Simulation summary

[GGA-PBEsol] silver indium gallium oxide Ag2InGaO4 (P-3m1) (remark: without LO-TO splitting): top zone-centre optical mode = 659 cm^-1
[HSE06 hybrid DFT] BeZnSe2 (Cm), +0.8% uniaxial strain along [010]: mean atomic volume = 20.0 Å^3/atom
[PBEsol+DMFT] intermetallic Mn3Ni (I4/mmm): maximum long-time d-shell magnetic moment in the paramagnetic phase = 1.075 μB, highest instantaneous on-site magnetic moment of the d electrons = 2.323 μB, quasi-particle mass in units of the bare band mass = 2.208
[r2SCAN+SOC] intermetallic Zn7Al3 (C2/m) (remark: doubtful: it includes the strain energy of another functional's geometry): enthalpy of formation = 0.04 eV atom⁻¹